TiIrPt₆BeSi (I4mm)
functional: r²SCAN
highest zone-centre line's slope with pressure: 4.12 cm⁻¹ per GPa
highest zone-centre line's Grüneisen parameter: 2.11
highest Raman-active line's slope with pressure: 4.12 cm⁻¹ per GPa
least Grüneisen parameter of a zone-centre line above 50 cm⁻¹: 1.83
bulk modulus under hydrostatic pressure: 240 GPa
highest vibration at Γ, without the longitudinal shift: 467 cm⁻¹

FeB-type TiSi (Pnma)
functional: r²SCAN
highest zone-centre line's slope with pressure: 4.92 cm⁻¹ per GPa
highest zone-centre line's Grüneisen parameter: 1.63
highest Raman-active line's slope with pressure: 4.92 cm⁻¹ per GPa
least Grüneisen parameter of a zone-centre line above 50 cm⁻¹: 1.04
bulk modulus under hydrostatic pressure: 154 GPa
highest vibration at Γ, without the longitudinal shift: 465 cm⁻¹